DFT results

Q: What does DFT-r2SCAN give for Mo3Zn3N (Fd-3m)?
A: The shear modulus is 123 GPa and the Young's modulus is 315 GPa.